Calculated properties

As measured, Cu2GeS3 (Cc) has a Debye temperature of 254 K (300 K). According to HSEsol, monoclinic Cu$_{2}$GeS$_{3}$ (space group Cc) has a Debye temperature of 365 K.

In the lab, Co2SiO4 (Pnma) shows a Debye temperature of 551 K (300 K, from elastic constants, derived from measured elastic moduli at T). According to r2SCANh, Co2SiO4 (space group Pnma) has a Debye temperature of 569 K.

Measurements on CuInTe2 (I-42d) find a Debye temperature of 195 K (chalcopyrite). According to r2SCANh, CuInTe2 (space group I-42d) has a Debye temperature of 207 K.

At the r2SCANh level, GdAgGe (space group P$\bar{6}$2m) shows a Debye temperature of 297 K.